Calculated properties

With DFT-r2SCAN, we obtain for V_As+O near the interface of Al₂O₃ and As-terminated GaAs(001) (0.7 Å into the GaAs from interface 1, the upper As-terminated (001) face of GaAs against Al2O3) (remark: one site in one model; a metastable level in HSE06; the glass itself may hold the carrier; the same calculation in HSE06 missed its lab check) a (+1/0) charge transition level above the VBM of GaAs of 0.53 eV and a (0/-1) charge transition level above the VBM of GaAs of 0.11 eV. With r2SCAN-D4//ωB97X-D3(BJ), we obtain for the gas-phase electron-impact dissociative ionization Fe(C₆H₆)(C₄H₆) + e⁻ → C₆H₆⁺ + Fe(C₄H₆) + 2e⁻ (ligand: butadiene) (remark: not checked against measurements; the double hybrid and the other functionals disagree) a thermodynamic threshold (T = 0 K) of 11.37 eV. With HSE06 at r2SCAN's lattice, we obtain for the Lu(Hf)–S(O) complex in monoclinic HfO₂ (charge +3, at a 3-fold site of O, C1 symmetry) an average S–O bond length over 2 bonds to the defect S of 1.576 Å. With HSE06 ΔSCF on r2SCAN geometries, we obtain for an In atom (neighbours O at 2.12, 2.13, 2.19, 2.28 and 2.35 Å; H at 1.90 Å; nearest metal In at 3.30 Å; 1.9 Å from the defect) at an O vacancy with one H 2.1 Å away (charge -1; as H on metal; the missing O was bonded to 3 In and 1 Zn; the metals nearest to the vacant site are In at 1.6 Å, In at 1.8 Å, Zn at 2.4 Å, In at 2.8 Å and In at 3.5 Å) in amorphous phase of In-Ga-Zn-O with 10:1:1 cation stoichiometry (remark: not checked against measurements; a learned potential made the glass; it may ionize in a larger cell; metals trap two of the electrons, and in HSE06 such forms are almost never as stable as charge +1; without the cell's charged background, about 0.2 eV higher per unit of positive charge) an In 3d BE shift vs. mean In BE of the defect-free film of -0.40 eV. With r2SCAN-D4//ωB97X-D3(BJ), we obtain for the entrance-channel complex of the gas-phase GaHF₂ + AlH₃ → GaH₂F + AlH₂F exchange reaction (singlet) (remark: not checked against measurements) an enthalpy minus the summed enthalpies of the isolated reactants, all at 298 K of -95.5 kJ mol⁻¹. With r2SCAN ΔSCF on r2SCAN+rVV10 geometries, we obtain for a C atom (in C9H9O3Ru; bonded to 2 H, C and Ru; C-C 1.44 Å, C-Ru 2.21 Å) of the adsorbed product of the step Ru(dmbd)(CO)3 → C9H9O3Ru* + H* (Ru(dmbd)(CO)3 dissociates at a C-H bond of one of the diene's methyls; dmbd = 2,3-dimethylbutadiene) on Pt(111) with one fcc-bound O atom per four top-layer Pt atoms (2×2 periodicity) (coverage 0.94 per nm²) (remark: not checked against measurements; the program warned about the relaxation's electronic state; the product may have lower forms) a core-level C 1s binding-energy shift (relative to C bonded to 2 H, C and Ru in gaseous Ru(dmbd)(CO)3, after adding the adsorbate-free surface's work function) of -0.78 eV, an initial-state part of the C 1s shift (relative to C bonded to 2 H, C and Ru in gaseous Ru(dmbd)(CO)3, after adding the adsorbate-free surface's work function) of 1.42 eV and a final-state (screening) part of the C 1s shift (relative to C bonded to 2 H, C and Ru in gaseous Ru(dmbd)(CO)3, after adding the adsorbate-free surface's work function) of -2.20 eV. With DFT-r2SCAN, we obtain for the B(Si)–P(Si) complex in sinoite (Si₂N₂O) (charge 0, C1 symmetry, atom: the defect's B, with 3 N as neighbours) an Einstein frequency along the stiffest axis (all other atoms fixed) of 965 cm⁻¹, an Einstein wavenumber along the intermediate principal axis (all other atoms fixed) of 955 cm⁻¹ and an Einstein wavenumber along the softest principal axis (all other atoms fixed) of 517 cm⁻¹. With HSEsol, we obtain for the Ca(Ga)–Cl(O) complex in monoclinic Ga₂O₃ (in its lowest form at each charge) (remark: not checked against measurements) a relaxation volume ΔV_rel of the 0 charge state of 20.9 Å3, a rate of change of formation energy with (001) in-plane biaxial tensile strain at charge 0 of -304 meV/% and a strain coefficient of the formation energy for uniaxial stress along [100], tension positive, charge state q = 0 of -66 meV/%. With RPBE, we obtain for an isolated Au atom adsorbed at the B-type ledge of Ag(111) (triangular microfacet geometry) (remark: the same calculation in r2SCAN+rVV10 missed its lab check on barriers) a diffusion barrier for hops on the terrace above the step of 0.078 eV, a step-edge diffusion barrier (hopping along the step's foot) of 0.315 eV, an interlayer hopping barrier Ea, upper step edge → lower terrace of 0.263 eV, a Schwoebel barrier for hopping over the step edge (descent saddle less terrace saddle) of 0.099 eV, a push-out barrier for step descent, from the upper edge of 0.182 eV and an additional step-edge barrier for exchange descent, taken as descent saddle energy minus terrace saddle energy of 0.019 eV. Calculations on anatase TiO2 (I41/amd) with Ta on 1.56% of the Ti sites (4.6×10²⁰ cm⁻³) (periodic array of neutral dopants, at the undoped r2SCAN lattice, no spin-orbit coupling) with LAK on r2SCAN geometries (remark: not checked against measurements) yield a ratio of doped to pristine band group velocity at the Fermi level, with supercell folding corrected for of 1, a spectral weight retained by the unfolded band at EF of 99 %, a Ta-derived fraction of the band at the Fermi level EF of 0.5 % and a projected weight of the undoped band on the atom to be replaced, at the Fermi surface of 1.5 %. With rev-vdW-DF2 with HSE06 band edges, we obtain for an Auᵢ center in B₄C (Cm, monoclinic) (with the pure elements as reservoirs) (remark: a lower state may be missing; not checked against measurements) a formation energy (EF = Eg/2) of 8.40 eV and a defect charge state q (EF at midgap) of 1 e. Calculations on Ru on In's site in zinc-blende InP (F-43m) (net spin 0 μB at charge +1 and 1 μB at charge 0) with DFT-r2SCAN (remark: such energies were too low in their lab check) yield a vertical emission energy for radiative capture of an electron by the defect in charge state +1 of 0.19 eV, a vertical optical ionization energy, electron to the conduction band, initial charge state 0 of 0.50 eV, an Eem for hole capture at q = 0 (vertical, if radiative) of 0.53 eV and a vertical optical transition energy for hole ionization at q = +1 of 0.84 eV. Calculations on a surface O atom (bonded to H and Si, and to Zr of the adsorbate; level with the adsorbate-free surface's top heavy atom) beside the adsorbed product of the step O-Zr(NEtMe)3* + O3 → O-Zr(NEtMe)2(NMeCHMe-OOOH)* (earlier: Zr(NEtMe)4 binds at O-H and loses NEtMe as HNEtMe) on α-cristobalite SiO2(101) with 4.9 single silanols per nm² (coverage 0.61 per nm²) with r2SCAN ΔSCF on r2SCAN+rVV10 geometries (remark: its lab check passed, but had no case like this; the product may have lower forms) yield an O 1s BE (vs. E_vac of the adsorbate-free surface, one-point calibration to experiment) of 538.84 eV, a XPS chemical shift of O 1s from the substrate component of 0.87 eV, an initial-state part of BE(O 1s) − BE(substrate O 1s) of 0.72 eV and a final-state (screening) contribution to the O 1s binding energy shift from the substrate line of 0.15 eV. With transition-state theory on HSE06-D3(BJ)//r2SCAN+rVV10 with a CCSD(T) cluster correction, we obtain for the etch step (*Si)3SiH + NF2(g) → (*Si)3Si• + NHF2(g) (NF2• taking H) on Si(111):H (1 H per top Si) (1.15 nm² cell) (remark: this method missed its lab check on barriers; semilocal DFT tends to lower or remove radicals' barriers) a log10 of the forward rate per vacant site (s⁻¹) from the gas at a reactant partial pressure of 1 Torr and 25 °C of -8.2, a log10 of the forward rate per vacant site (s⁻¹) from the gas at a reactant partial pressure of 1 Torr and 250 °C of -3.6 and a log10 of the forward rate per vacant site (s⁻¹) from the gas at a reactant partial pressure of 1 Torr and 600 °C of -0.9. With DFT-r2SCAN, we obtain for an In atom (neighbours O at 2.04, 2.04, 2.05 and 2.12 Å; nearest metal In at 3.21 Å) in a-In₂O₃ (defect-free, quenched sample 7) (remark: not checked against measurements; a learned potential made the glass) an initial-state contribution to the In 1s binding energy shift from the average over In atoms in the defect-free film of 0.34 eV. With DFT-HSE06, we obtain for Pd on Zn's site in wurtzite ZnO (P63mc) (charge +1, spin 3/2, about C3v symmetry, nucleus: Zn with 4 O at 1.95 to 2.02 Å, 3.24 Å from the atom with the most spin, mean of 3 alike) a CQ(⁶⁷Zn) of 12.8 MHz, a quadrupolar asymmetry parameter ηQ of 0.36, a Voronoi atomic spin population ρ of 0.003 electrons, a net s-electron spin within the atom's projector augmented-wave sphere of -0.001 electrons, a PAW-sphere p spin population of the atom of -0.001 electrons and a d contribution to the site's PAW-sphere spin magnetisation of 0.005 electrons.